Within r²SCAN+SOC, B3Al2N3P2 (R3m) is found to have a volume of 10.5 Å3/atom.